DFT results

formula	system	method	remark	apparent activation energy relative to the separated reactants [eV]	shift of the transition-state energy by the inhibitor, inhibited less uninhibited surface, each at its best site [eV]
amorphous SiO₂ with 4.1×10¹⁴ OH/cm²	reaction O-H* + HfCl4 → O-HfCl3* + HCl at a full inhibitor layer of bis(dimethylamino)dimethylsilane (bound by SiMe2(NMe2)2 + H* → SiC4H12N* + C2H7N; 2.1 per nm²), 1.45 nm² periodic slab model	HSE06-D3(BJ)//r2SCAN+rVV10	not checked against measurements; one patch of a glass that a learned potential made; the slab has a lower form; the top may be a constrained point on the way into the layer	-0.57	0.17